Q: What does r2SCAN+rVV10 give for a 5-atom Mn nanocluster on the CH3-capped Si(111) surface, one CH3 per top Si atom (lowest form found, unreacted with the surface) (remark: this method missed its lab check; may include a change of the surface itself; includes a change of depth between the clusters; rests on an intact structure that is metastable against reacting with the surface; its magnetic state differs between methods)?
A: The energy cost of dividing into two surface-bound clusters with 3 and 2 atoms is 1.63 eV.

Q: What does PBEsol give for a supported Cu_5 cluster on bare α-MoO3(010) (lowest form found, unreacted with the surface) (remark: the same calculation in r2SCAN+rVV10 missed its lab check; an atom lies within the surface; includes a change of depth between the clusters)?
A: The energy cost of dividing into two surface-bound clusters with 3 and 2 atoms is -0.07 eV.